1. the gas-phase dissociative electron attachment e⁻ + NCl → N + Cl⁻: ωB97M-V//ωB97X-D3(BJ) (remark: not checked against measurements) E_th (thermochemical, 0 K) -0.75 eV
2. dried amorphous SiO2 surface with strained, exposed Si and a free OH density of 1.4 nm⁻², C atom (in C6H10; bonded to 2 C, and to O of the surface) of reacted 3-hexyne (inserted into a surface Si-O bond), surface concentration Γ = 0.69 nm⁻²: r²SCAN+rVV10 (remark: one small patch, and a learned potential made the glass; the surface is metastable, as it has a lower form; other products may be lower) lower end of the C–C bond-length range 1.34 angstrom, C-C bond length (max) 1.50 angstrom, length of the C-O bond to the substrate 1.39 angstrom, Δz above the uppermost heavy atom of the adsorbate-free surface -0.3 angstrom
3. process e⁻ + SbCl3(NH3) → SbCl2(NH3)⁻ + Cl (DEA, gas phase, product anion as loosely associated fragments): ωB97M-V//ωB97X-D3(BJ) (remark: not checked against measurements; a ground state's spin is unsure) E_th (thermochemical, 0 K) 1.59 eV
4. otherwise H-passivated (110) surface of Ge, band of the Ge-H stretch of GeH bonded to three Ge (3 modes per cell) at the reacting site after the step H2S(g) → SH* + H* (at two bonded surface atoms (bare Ge and bare Ge)), 1.4 nm² supercell: PBEsol (remark: the product may have lower forms) ⟨d⟩ of the stretching bonds 1.550 angstrom
5. shorted metal-ferroelectric-metal structure of Pca2_1 Hf0.5Zr0.5O2(001) with W(110) as top and bottom electrodes, 8 cation planes thick, ordered alloy, bcc W strained to fit the film, abrupt single-domain model, polarization counted from cubic fluorite, with Nb in place of all the outermost cations and 1/2 O added for each outermost cation at its top interface, polarized away from the top interface: r²SCAN+rVV10 (remark: not checked against measurements) out-of-plane polarization ratio P_mid-film/P_bulk 106 %
6. thermal ALD cycle Mo(C6H6)2 / purge / NH3 / purge for Mo on Mo(110), doses: 10 Pa for 2 s then 100 Pa for 10 s, with 5 s purges: a mean-field microkinetic model on rev-vdW-DF2 (worse than guessing on published processes) (remark: this model missed its lab check; the model has no sink for the precursor's carbon, so any that stays limits growth; no growth of Mo, with solid C favoured; that may be false, as this functional puts deposition too far uphill) net Mo growth per cycle at 300 °C 0.00 atoms/nm²
7. adsorption system of NF3 on hydroxylated ZrO2(-111) (monoclinic phase), 4.5 bridging OH nm^-2, coverage 0.75 × 10¹⁴ cm⁻², molecular state: rev-vdW-DF2//r²SCAN+rVV10 (remark: not checked against measurements; at best metastable, as a reacted form is lower in r2SCAN+rVV10) energy of adsorption, negative when adsorption is favorable -0.33 eV
8. unsupported (211) nanosheet comprising 3 cationic layers of antipolar Pbca-HfO2, indices in the a, b, c = 10.0, 5.2, 5.0 Å setting, adsorbate-free: r²SCAN+rVV10 (remark: not checked against measurements; the k-mesh can miss a band edge) energy from the valence band maximum to the vacuum level (average of both surfaces) 7.02 eV, EA (average of both surfaces) 2.78 eV, computed bandgap energy (counting any surface states) 4.24 eV
9. gas-phase reaction La(iPr)3 → La(iPr)2 + iPr: ωB97M-V//PBE0-D3(BJ) (remark: not checked against measurements) DH_298 (bond dissociation enthalpy) 257.9 kJ mol⁻¹, G(products) − G(reactants) at 298 K and 1 bar 201 kJ mol⁻¹, G(products) − G(reactants) at 500 K and 1 bar 160 kJ mol⁻¹, G(products) − G(reactants) at 700 K and 1 bar 121 kJ mol⁻¹
10. InGaZnO4 [P2/m], vacancy of O next to a vacancy of Zn, Ga and Zn ordered in rows, charge +1, spin 1/2, on the O site with 2 Ga and 2 Zn at a mean 1.99 Å, about C1 symmetry, nucleus: O with 1 Zn at 2.03 Å and 3 In at 2.13 to 2.17 Å, 2.73 Å from the atom with the most spin: HSE06 ¹⁷O A-tensor eigenvalue of smallest magnitude 7.38 MHz, ¹⁷O HFC principal value A_ii (second largest in magnitude) 7.58 MHz, principal component of A(¹⁷O) with the largest absolute value -28.1 MHz, core-polarization contribution to the ¹⁷O isotropic hyperfine coupling constant 10.1 MHz
11. In-Zn-O in the amorphous phase (In:Zn at. ratio 1:5), Zn atom (bonded to 4 O; 2.69 Å from the defect) (the lower in coupling of 2 such) at interstitial H (charge -1; as H on metal; nearest metals Zn at 1.6 Å, Zn at 1.7 Å, Zn at 2.7 Å, Zn at 2.7 Å and Zn at 2.8 Å): HSE06 on r²SCAN geometries (remark: such values missed their lab check; a learned potential made the glass; usually not the lowest form at this charge) C_Q(⁶⁷Zn) -16.7 MHz
12. aluminum nitride (AlN), substitutional indium impurity at the aluminum site, charge state 0, 1×10²⁰ defects per cm³: HSE06 (partly with r²SCAN force constants) + T-matrix and Boltzmann transport (remark: the same calculation in r2SCAN missed its lab check) mean phonon-defect scattering rate τ⁻¹ at 2 THz from the force-constant perturbation V_K alone 0.071 ns⁻¹, mean phonon-defect scattering rate τ⁻¹ at 3 THz from the force-constant perturbation V_K alone 0.45 ns⁻¹, mean phonon-defect scattering rate τ⁻¹ at 4 THz from the force-constant perturbation V_K alone 2.0 ns⁻¹, mean phonon-defect scattering rate τ⁻¹ at 6 THz from the force-constant perturbation V_K alone 34 ns⁻¹, mean phonon-defect scattering rate τ⁻¹ at 8 THz from the force-constant perturbation V_K alone 57 ns⁻¹, mean phonon-defect scattering rate τ⁻¹ at 12 THz from the force-constant perturbation V_K alone 19 ns⁻¹